LDA gives ZnTiAs2S8 (space group C2, monoclinic) (remark: doubtful: the gap is so narrow that the bands may be inverted) a hole eff. mass (directional harmonic avg.) of 1.168 m_e.